At the r²SCAN + Kubo-Greenwood on PBEsol geometries level, a-Co$_{35}$Al$_{65}$ (melt-quenched, begun with parallel moments, atoms at rest) (remark: the same calculation in PBEsol missed its lab check on glasses; this functional tends to overestimate metals' moments; a learned potential made the glass) shows a residual resistivity of one spin channel alone (spin parallel to the starting moments) of 390 μΩ cm and a residual resistivity of one spin channel alone (spin antiparallel to the starting moments) of 600 μΩ cm.
According to r²SCAN + Kubo-Greenwood on PBEsol geometries, a-Ni$_3$Si (melt-quenched, begun with parallel moments, atoms at rest) (remark: the same calculation in PBEsol missed its lab check on glasses; one sample is partly crystalline; this functional tends to overestimate metals' moments; a learned potential made the glass) has a residual resistivity of one spin channel alone (spin parallel to the starting moments) of 180 μΩ cm and a residual resistivity of one spin channel alone (spin antiparallel to the starting moments) of 190 μΩ cm.